Calculated properties

* Mg at the Σ13 (431)[-111] symmetric tilt grain boundary in fcc Cu, substituting for Cu 3.1 Å from the boundary plane, one solute atom per 0.98 nm²: r2SCAN (remark: this method missed its lab check) ΔE_seg (bulk Cu substitutional reference, negative = exothermic segregation) -0.28 eV